Simulation summary

We ran r²SCAN+rVV10 on a slab model of the orthorhombic Pca21 ZrO₂ (100) surface (free-standing, 2 cation layers) (c-axis polarization, 2 H₂O added to each side of the slab, in-plane cell area 26 Å²) (remark: not checked against measurements) and found that its distance between cation planes 1 and 2, counting inward from the surface (average of top and bottom faces) is 2.688 Å.